GaAl2P3 (P3m1), (11-20) surface, 3.9 Å film / PET-OMat-S (machine-learned potential) / surface energy: 0.7 J/m2
Ni2SeS (P-6m2), (11-20) surface, 3.6 Å film / DFT (PBE) / surface energy: 0.1 J/m2
wurtzite GaSb (P63mc), (11-20) surface, 10.8 Å film / SevenNet-l3i5 (machine-learned potential) / surface energy: 0.4 J/m2
rock-salt SnSe (Fm-3m), (110) surface, 6.3 Å film / SCAN / surface energy: 0.5 J/m2
half-Heusler yttrium platinum bismuthide (110) surface, 4.8-Å-thick slab / DFT (r2SCAN) / surface energy: 1.0 J/m2
Zr2CN (10-10) surface (P-3m1, no. 164), 5.6-Å-thick slab / PET-MAD-S 1.6 (machine-learned potential) / surface energy: 2.5 J/m2
Ru2Pt (Immm), (001) surface, 16.5 Å film / r²SCAN+D3(BJ)-ATM (remark: doubtful: it includes the strain energy of another functional's geometry) / surface energy: 3.6 J/m2
TiWTaC3 (P3m1), (11-20) surface, 6.2 Å film / DFT (PBEsol) / surface energy: 3.4 J/m2